Crystal, Symmetry, Functional, Remark, Enthalpy of mixing ΔH_mix from the Imm2 end members SnGeSi2O8 and SnGeHf2O8 [meV atom⁻¹]
Sn2Ge2Hf3SiO16, Pmm2, DFT-HSE06, doubtful: it includes the strain energy of another functional's geometry, 40.79